| Crystal | Symmetry | System | Method | Remark | Result |
|---|---|---|---|---|---|
| *AlH3I → *AlH2I + *H on the Al/Sc-terminated Al3Sc(111) facet | - | - | r2SCAN+rVV10//rev-vdW-DF2 | this method puts whole depositions too far uphill; a pose with a barely broken bond is lower | reaction energy relative to isolated adsorbed species, without coadsorbate interactions -0.70 eV |
| monoclinic hafnia | - | complex formed by an interstitial H atom and C at the O position (H_i–C_O), at the O site with 3 Hf neighbors (average distance 2.08 Å), spin moment 0 μB in the +1 charge state and 1 μB in the 0 charge state | r²SCAN | it has rearranged away from the named sites; a lower electronic state was found; one charge is never the lowest (negative U); such values missed their lab check | Franck–Condon shift d_FC in charge state +1, from the geometry of charge state 0 1.96 eV |
| atomic H adsorbed on Ni/Si-terminated NiSi(111) precovered with 1.9 acac per nm² | - | 1.54 nm² cell, acac: acetylacetonate | rev-vdW-DF2 | - | net adsorbate charge (Bader partitioning of the electron density) -0.64 e; work-function difference between the surface with and without the adsorbate 0.00 eV; wavenumber of the stiffest harmonic adsorbate mode 2006 1/cm |
| non-crystalline InGaZnO4 formed by cooling at 3 kelvin per picosecond | - | O atom (bonded to 2 In, 1 Ga and 1 Zn; 3.24 Å from the defect) at interstitial H (charge -1; as H on metal; nearest metals Zn at 1.5 Å, Ga at 2.5 Å, Ga at 2.7 Å, In at 2.9 Å and Ga at 3.0 Å) | HSE06 on r2SCAN geometries | such values missed their lab check; a learned potential made the glass; usually not the lowest form at this charge; includes a lasting rearrangement of the glass | ¹⁷O NMR quadrupolar coupling parameter C_Q 2.21 MHz |
| F on O's site in amorphous In-Ga-Zn oxide (In:Ga:Zn = 1:4:1) | - | at an O site originally bonded to Ga at 1.81 Å, Ga at 1.87 Å, Zn at 1.94 Å | HSE06 | a learned potential made the glass; not checked against measurements; one site in one model | incorporation energy of ½F2 into the O vacancy (initial charge 0, final charge +1, Fermi energy at the CBM, negative if exothermic) -3.79 eV; incorporation energy of ½F2 into the O vacancy (initial charge +2, final charge +1, Fermi energy at the CBM, negative if exothermic) -4.37 eV |
| lone Ag atom on a substrate-free h-BN monolayer with a four-atom hole left by taking out one B and its three nearest neighbours | - | at its adsorption site | r2SCAN+rVV10 | - | QTAIM charge of Ag -0.03 e; m_Hirshfeld(Ag) 0.54 Bohr magnetons; total magnetisation 1 Bohr magnetons; minimum Ag–B distance 2.35 angstrom |
| α-cristobalite SiO2(101) with 4.9 Si-CH3 per nm² | - | surface Si atom (bonded to 3 O, and to F of the adsorbate; 2.3 Å below the adsorbate-free surface's top heavy atom) beside reacted WF6 (split into CH3F5W (with CH3 from the slab, with no bond to the surface) and F (on Si)), coverage 0.61 per nm² | PBEsol ΔSCF on r2SCAN+rVV10 geometries | its lab check passed, but had no case like this; other products may be lower | Si 2p3/2 core ionization energy (relative to the vacuum level of the surface with no adsorbate, calibrated using one experimental peak) 107.88 eV; Si 2p3/2 binding energy shift relative to the substrate peak 0.66 eV |
| θ-aluminum oxide | - | migration of the N_O–V_O pair, path: the lowest for long-range travel along one line, charge +1 | HSE06 | not checked against measurements | E_m 3.01 eV |
| AlF(ads) on Ru(0001) | - | - | r2SCAN+rVV10//rev-vdW-DF2 | the same calculation in rev-vdW-DF2 missed its lab check on binding energies | free energy of adsorption with harmonic vibrational contributions at 200 °C and 10 Pa -2.27 eV; free energy of adsorption with harmonic vibrational contributions at 300 °C and 10 Pa -2.04 eV; free energy of adsorption with harmonic vibrational contributions at 400 °C and 10 Pa -1.82 eV |
| a-InGaO (In:Ga = 1:2) | - | In atom (neighbours O at 2.09, 2.11, 2.17 and 2.19 Å; H at 2.03 Å; nearest metal Ga at 2.90 Å; 1.8 Å from the defect) at an O vacancy holding one H (charge 0; as H on metal; the missing O was bonded to 2 In and 1 Ga; nearest metals In at 1.8 Å, Ga at 1.9 Å, In at 2.4 Å, Ga at 3.2 Å and Ga at 3.3 Å) | HSE06 on r2SCAN geometries | a learned potential made the glass; it may ionize in a larger cell; this form is never the stable one in HSE06 | atomic s spin population ρ_s in the PAW sphere 0.023 electrons; p-orbital spin population in the atom's PAW sphere 0.025 electrons; local d spin magnetization in the PAW sphere 0.014 electrons |
| F in place of one Si atom in the top plane of the Si-terminated IrSi(011) surface | - | axes b < a < c, F relaxes off the site | RPBE on rescaled rev-vdW-DF2 geometries | the same calculation in rev-vdW-DF2 missed its lab check on pure metals; metastable, as a structure with a displaced host atom lies lower | substitution energy ΔE_sub (F source: HF gas minus 0.5 H2, Si sink: solid Si) 2.67 eV; seg. energy (ref. like site at depth 4.5 Å, negative favors this site) -1.99 eV |
| reaction SiCl* + H* → HCl* + Si* on Si-terminated ZrSi2(021) (axes c < a < b) | - | - | rev-vdW-DF2 | this method missed its lab check | ΔE‡ from the separately adsorbed reactants 1.87 eV |
| gas-phase electron-impact dissociative ionization SeCl2 + e⁻ → Cl⁺ + SeCl + 2e⁻ | - | - | B2GP-PLYP-D3(BJ)//ωB97X-D3(BJ) | not checked against measurements | thermodynamic threshold (T = 0 K) 15.28 eV |
| gaseous MoCl(NEt2) | - | name: chloro(diethylamido)molybdenum | ωB97M-V//ωB97X-D3(BJ) | not checked against measurements; a ground state's spin is unsure | adiabatic electron affinity EA_ad 1.06 eV |
| C6H6/Mo(321) | - | A = 1.11 nm² | r2SCAN+rVV10//rev-vdW-DF2 | not checked against measurements | average E_ads at 0.9 adsorbates/nm², negative for exothermic adsorption -2.82 eV; average E_ads at 1.8 adsorbates/nm², negative for exothermic adsorption -2.77 eV; average E_ads at 2.7 adsorbates/nm², negative for exothermic adsorption -2.31 eV; average E_ads at 3.6 adsorbates/nm², negative for exothermic adsorption -1.72 eV |
| hcp Ru(0001) / Rh2Si-terminated MnP-type RhSi(101) junction | - | listed bottom to top, 12:3 surface-cell match, strain ≤ 2.1%, close-packed rows parallel | r²SCAN | an idealized interface | σ_Bader(Ru, bottom) -1.6 e/nm²; net charge per unit area of the upper RhSi from Bader analysis 1.6 e/nm² |
| the reaction SiBr2CH3* → CH3* + SiBr2* on Si-terminated Mo3Si(110) | - | - | rev-vdW-DF2 | this method missed its lab check | forward activation barrier from the adsorbed reactant 1.26 eV |
| beta-Si3N4 | P63/m | S migration by the vacancy mechanism, path: the lowest for long-range travel, on N's site, paired with a vacancy of N, charge +2 | r²SCAN | not checked against measurements | E_m 5.26 eV |
| gas-phase reaction SnCl3(NHtBu) → SnCl3(NH2) + Me2C=CH2 | - | - | ωB97M(2)//PBE0-D3(BJ) | not checked against measurements | heat of reaction at 298 K (ΔH, negative if exothermic) 75.8 kJ mol⁻¹ |
| amorphous indium gallium zinc oxide with an atomic ratio of In:Ga:Zn = 2:1:2 | - | In atom (bonded to 6 O; 3.74 Å from the defect) at an O vacancy (charge +2; the missing O was bonded to 3 In and 1 Zn; nearest metals In at 2.1 Å, Zn at 2.1 Å, In at 2.3 Å, In at 2.7 Å and In at 3.3 Å) | r²SCAN | not checked against measurements; a learned potential made the glass; without the cell's charged background, about 0.2 eV higher per unit of positive charge; with the core hole its sign may differ | ΔE_B(In 1s, initial state) with respect to the pristine-film In average 0.13 eV; In 1s binding energy shift in the initial-state approximation, relative to the same atom without the defect 0.20 eV |
| monoclinic zirconium dioxide | - | C at the O position (CO), charge +3, spin 1/2, on the O site with 3 Zr at a mean 2.09 Å, about C1 symmetry, nucleus: O with 4 Zr at 2.11 to 2.32 Å, 4.22 Å from the atom with the most spin | DD-PBE0 on HSE06 geometries | - | ¹⁷O A_iso -6.62 MHz; oxygen-17 anisotropic hyperfine constant b, defined by A∥ = a + 2b -2.14 MHz; quadrupolar coupling constant χ of oxygen-17 0.72 MHz; spin density integrated over the atom's Voronoi cell 0.014 electrons |
| AlH3(PH3) → AlH3 + PH3 (gas phase) | - | - | ωB97M-V//ωB97X-D3(BJ) | not checked against measurements | D_0 0.52 eV |
| Pt5P2 | C2/c | r2SCAN-relaxed structure, b < c < a | LAK + Boltzmann transport with a constant mean free path | the same calculation in r2SCAN missed its lab check; a component's sign depends on the scattering that is assumed | orientationally averaged weak-field ordinary Hall coefficient at 295 K 0.614 ×10⁻¹⁰ m³/C |
| single Ru adatom on one pseudomorphic layer of Co grown on Cu(100) | - | - | r2SCAN+rVV10 | not checked against measurements; the adatom is metastable, as it's lower once it enters or rearranges the surface; the added element's arrangement is assumed | E_a for hopping along the fast-diffusion direction 0.737 eV; barrier for replacement of a surface-layer atom by the adatom (exchange process) 1.170 eV |
| substitutional Hf at the Ti site 4.2 Å below the Al-terminated γ-TiAl(110) surface | - | (hkl) based on the 4-atom cell | BEEF-vdW on rescaled rev-vdW-DF2 geometries | the same calculation in rev-vdW-DF2 missed its lab check on pure metals | formation energy of substitutional Hf on the Ti site (referenced to the elemental solids) 0.26 eV |
| ordered Hf0.5Zr0.5O2 | Cmmm | Al at the Zr position (AlZr) | DD-RSH-CAM | this method missed its lab check on levels | PL FWHM (300 K, electron capture, initial charge 0) 0.81 eV |
| Ti(NH2)(HI)I3* → Ti(NH2)I3* + HI* on N/Ti-terminated TiN(100) | - | - | rev-vdW-DF2 | this method missed its lab check; a pose with a barely broken bond is lower; the path may rise further; only an estimate, as no saddle converged | forward activation barrier from the adsorbed reactant 0.00 eV |
| rutile tin dioxide | P4_2/mnm | Ca at the Sn position (CaSn), charge state -2, free-carrier scattering neglected, directionally averaged | HSE06 (partly with r2SCAN force constants) + T-matrix and Boltzmann transport | the same calculation in r2SCAN missed its lab check on dopants that give free carriers; the defect's scattering is probably a little low | lattice contribution to the thermal conductivity at 300 K with 1 × 10¹⁷ defects per cm³ 47.7 W m-1 K-1; phonon thermal conductivity at 300 K and a defect density of 1 × 10¹⁸ cm⁻³ 47.6 W m-1 K-1; lattice thermal conductivity at 300 K for a defect concentration of 1 × 10¹⁹ cm⁻³ 46.4 W m-1 K-1; lattice thermal conductivity κ_L (300 K, 1e20 defects/cm³) 38.4 W m-1 K-1; lattice part of the thermal conductivity at 300 K with 1 × 10²¹ defects per cm³ 20.1 W m-1 K-1 |
| 4H-SiC with SiO2 films on its polar faces | - | C vacancy with 3 N in place of 3 Si beside it (charge +3; 3.7 Å into the 4H-SiC from the interface at the Si face (0001) of 4H-SiC; nearest its centre are C at 1.8 Å, N at 2.3 Å and Si at 2.4 Å) in a stack | PBEsol on HSE06 geometries | atoms' shifts narrowly missed their lab check; one small model of the interface; includes a wider rearrangement of the stack; atoms move off their sites | initial-state contribution to the defect-induced C 1s binding-energy shift of an atom 4.3 Å from the defect's center 0.95 eV; initial-state contribution to the defect-induced Si 2p binding-energy shift of an atom 4.8 Å from the defect's center 0.80 eV; change in Si 2p binding energy on introducing the defect (initial-state model, single atom, lower in value of 2 kinds of site 4.9 Å from the defect centre) 0.85 eV; defect-induced Si 2p XPS binding energy shift in the initial-state approximation for the one atom of the higher-valued of 2 types located 4.9 Å from the center of the defect 1.07 eV; initial-state contribution to the defect-induced Si 2p binding-energy shift of an atom 5.1 Å from the defect's center 0.64 eV; initial-state contribution to the defect-induced C 1s binding-energy shift of an atom 5.1 Å from the defect's center 0.83 eV |
| zincblende indium phosphide | F-43m | interstitial Ni atom (Ni_i), electrically neutral | r2SCAN + T-matrix and Boltzmann transport | this method missed its lab check | lattice contribution to the thermal conductivity at 300 K with 1 × 10¹⁷ defects per cm³ 63.4 W m-1 K-1; phonon thermal conductivity at 300 K and a defect density of 1 × 10¹⁸ cm⁻³ 57.6 W m-1 K-1; lattice thermal conductivity at 300 K for a defect concentration of 1 × 10¹⁹ cm⁻³ 39.5 W m-1 K-1; lattice thermal conductivity κ_L (300 K, 1e20 defects/cm³) 20.2 W m-1 K-1; lattice part of the thermal conductivity at 300 K with 1 × 10²¹ defects per cm³ 9.95 W m-1 K-1 |
| Pd on Au(110) in pseudomorphic registry | - | - | PBEsol | the same calculation in r2SCAN+rVV10 missed its lab check on wetting | energy per atom to add ML 1, referenced to strain-free bulk metal (negative if wetting) 0.20 eV; energy per atom to add ML 2, referenced to strain-free bulk metal 0.26 eV; energy per atom to add ML 3, referenced to strain-free bulk metal 0.05 eV; surface energy change Δγ at 1 ML, with the film metal referenced to its bulk 0.28 J m-2; mean adatom binding energy in the first ML, gas-phase atom reference (positive = bound) 4.24 eV; energy of the substrate-capped first monolayer relative to the uncapped overlayer, per film atom -0.26 eV |
| a-InGaO (In:Ga = 2:1) | - | O atom (bonded to 3 In and 1 Ga; 3.76 Å from the defect) at an O vacancy (charge +2; the missing O was bonded to 1 In and 2 Ga; nearest metals Ga at 2.1 Å, In at 2.4 Å, Ga at 2.6 Å, In at 3.3 Å and In at 3.3 Å) | r²SCAN | such values missed their lab check; a learned potential made the glass | ¹⁷O NMR quadrupolar coupling parameter C_Q -1.89 MHz; electric-field-gradient (EFG) asymmetry η 0.49 |